At the r2SCAN with semicore states level, a Ga atom (bonded to 4 O at 1.81 to 1.88 Å) in low-density amorphous structure of InGaZnO₄ at 5.24 grams per cubic centimetre (quenched structure 2, no defects) (remark: such values missed their lab check; a learned potential made the glass) shows a ⁷¹Ga QCC (C_Q) of 14.7 MHz. At the HSE06 on r2SCAN geometries level, a Ga atom (neighbours O at 1.85, 1.85 and 1.92 Å; H at 1.54 Å; nearest metal Ga at 2.97 Å; 1.54 Å from the defect) at interstitial H (charge -1; as H on metal; nearest metals Ga at 1.5 Å, Ga at 2.7 Å, Ga at 2.9 Å, Ga at 3.1 Å and Ga at 3.4 Å) in amorphous Ga₂O₃ (remark: such values missed their lab check; a learned potential made the glass; usually not the lowest form at this charge) shows a ⁷¹Ga QCC (C_Q) of -30.6 MHz and a quadrupole asymmetry parameter η of 0.65. According to HSE06 on r2SCAN geometries, a Ga atom (bonded to 4 O; 2.45 Å from the defect) at interstitial H (charge +1; as a hydroxyl; nearest metals In at 2.4 Å, Ga at 2.5 Å, Ga at 2.6 Å, Ga at 2.8 Å and Ga at 3.0 Å) in amorphous In-Ga-Zn oxide (In:Ga:Zn = 1:4:1) (remark: such values missed their lab check; a learned potential made the glass) has a ⁷¹Ga QCC (C_Q) of -11.2 MHz. According to r²SCAN, a Ga atom (bonded to 4 O; 3.74 Å from the defect) at an O vacancy (charge +2; the missing O was bonded to 1 Ga and 3 Zn; nearest metals Zn at 2.1 Å, Zn at 2.2 Å, Zn at 2.3 Å, Ga at 2.4 Å and Zn at 3.5 Å) in a-GaZnO (Ga:Zn = 1:5) (remark: such values missed their lab check; a learned potential made the glass; includes a lasting rearrangement of the glass) has a ⁷¹Ga QCC (C_Q) of 20.2 MHz and a quadrupole asymmetry parameter η of 0.32. At the r²SCAN level, a Ga atom (bonded to 4 O; 3.08 Å from the defect) at interstitial H (charge -1; as a hydroxyl; nearest metals Ga at 2.4 Å, In at 2.6 Å, Zn at 2.9 Å, Ga at 3.1 Å and Ga at 3.3 Å) in amorphous In-Ga-Zn oxide (In:Ga:Zn = 1:1:2) (remark: such values missed their lab check; a learned potential made the glass; metals trap two of the electrons, and in HSE06 such forms are almost never as stable as charge +1; includes a lasting rearrangement of the glass) shows a ⁷¹Ga QCC (C_Q) of -11.4 MHz and a quadrupole asymmetry parameter η of 0.62. At the HSE06 on r2SCAN geometries level, a Ga atom (bonded to 4 O; 3.68 Å from the defect) at interstitial H (charge +1; as a hydroxyl; nearest metals Zn at 2.3 Å, In at 2.5 Å, Zn at 2.6 Å, In at 2.6 Å and In at 2.8 Å) in amorphous In-Ga-Zn oxide (In:Ga:Zn = 2:2:1) (remark: such values missed their lab check; a learned potential made the glass) shows a ⁷¹Ga QCC (C_Q) of -12.6 MHz. At the r²SCAN level, a Ga atom (bonded to 4 O; 2.84 Å from the defect) at an O vacancy (charge +2; the missing O was bonded to 2 In, 1 Ga and 1 Zn; nearest metals Zn at 2.5 Å, In at 2.8 Å, Ga at 2.8 Å, In at 3.3 Å and In at 3.5 Å) in amorphous multicomponent oxide with In, Ga and Zn cations in a mole ratio of 3:2:1 (remark: such values missed their lab check; a learned potential made the glass; includes a lasting rearrangement of the glass; the sign means little, as η is near 1) shows a ⁷¹Ga QCC (C_Q) of 33.3 MHz and a quadrupole asymmetry parameter η of 0.96. At the r²SCAN level, a Ga atom (bonded to 4 O; 3.20 Å from the defect) at interstitial H (charge -1; as a hydroxyl; nearest metals Ga at 2.5 Å, Ga at 2.6 Å, Ga at 2.6 Å, Ga at 2.7 Å and Ga at 2.8 Å) in a-GaZnO (Ga:Zn = 5:1) (remark: such values missed their lab check; a learned potential made the glass; metals trap two of the electrons, and in HSE06 such forms are almost never as stable as charge +1) shows a ⁷¹Ga QCC (C_Q) of 15.4 MHz and a quadrupole asymmetry parameter η of 0.64. According to r²SCAN, a Ga atom (bonded to 4 O; 3.15 Å from the defect) at an O vacancy holding one H (charge -1; as H on metal; the missing O was bonded to 2 In and 1 Ga; nearest metals In at 1.9 Å, In at 2.1 Å, Ga at 2.9 Å, In at 3.1 Å and Ga at 3.2 Å) in amorphous multicomponent oxide with In, Ga and Zn cations in a mole ratio of 4:2:3 (remark: such values missed their lab check; a learned potential made the glass; it may ionize in a larger cell; metals trap two of the electrons, and in HSE06 such forms are almost never as stable as charge +1; includes a lasting rearrangement of the glass; the sign means little, as η is near 1) has a ⁷¹Ga QCC (C_Q) of -16.6 MHz and a quadrupole asymmetry parameter η of 0.99. At the r2SCAN with semicore states level, a Ga atom (bonded to 4 O at 1.82 to 1.86 Å) in amorphous multicomponent oxide with In, Ga and Zn cations in a mole ratio of 2:1:1 (quenched structure 1, no defects) (remark: such values missed their lab check; a learned potential made the glass) shows a ⁷¹Ga QCC (C_Q) of -16.0 MHz. According to r2SCAN with semicore states, a Ga atom (bonded to 5 O at 1.87 to 2.00 Å) in amorphous multicomponent oxide with In, Ga and Zn cations in a mole ratio of 1:2:1 (quenched structure 3, no defects) (remark: such values missed their lab check; a learned potential made the glass) has a ⁷¹Ga QCC (C_Q) of -11.3 MHz. At the r²SCAN level, a Ga atom (bonded to 4 O; 3.73 Å from the defect) at interstitial H (charge -1; as H on metal; nearest metals Zn at 1.7 Å, Zn at 2.1 Å, Ga at 2.5 Å, In at 3.2 Å and Zn at 3.4 Å) in amorphous multicomponent oxide with In, Ga and Zn cations in a mole ratio of 1:3:2 (remark: such values missed their lab check; a learned potential made the glass; usually not the lowest form at this charge) shows a ⁷¹Ga QCC (C_Q) of 20.0 MHz and a quadrupole asymmetry parameter η of 0.86. At the HSE06 on r2SCAN geometries level, a Ga atom (bonded to 4 O; 3.09 Å from the defect) at interstitial H (charge -1; as H on metal; nearest metals Ga at 1.6 Å, Zn at 1.9 Å, Zn at 2.6 Å, Ga at 2.7 Å and Ga at 3.1 Å) in amorphous In-Ga-Zn oxide (In:Ga:Zn = 1:3:6) (remark: such values missed their lab check; a learned potential made the glass; usually not the lowest form at this charge; the sign means little, as η is near 1) shows a ⁷¹Ga QCC (C_Q) of -10.1 MHz. At the r²SCAN level, a Ga atom (with a share of the trapped electrons; neighbours O at 1.89, 1.98 and 2.07 Å; nearest metal Ga at 2.64 Å; 1.42 Å from the defect) at an O vacancy (charge 0; the missing O was bonded to 3 Ga; nearest metals Ga at 1.4 Å, Ga at 1.6 Å, Ga at 2.3 Å, Zn at 3.2 Å and Ga at 3.3 Å) in a-GaZnO (Ga:Zn = 2:1) (remark: such values missed their lab check; a learned potential made the glass; the sign means little, as η is near 1) shows a ⁷¹Ga QCC (C_Q) of 29.8 MHz and a quadrupole asymmetry parameter η of 0.98.